HfTaC₂ (space group R-3m), Cl-on-C substitution, on 1 of 14 sublattice sites; DFT (PBE); density of states within about 0.4 eV of the Fermi level: 0.253 states/eV per atom
Sb4SeS5 (space group P21/m); DFT (PBEsol); lattice constant a: 10.95 Å; lattice constant b: 3.851 Å; lattice constant c: 11.43 Å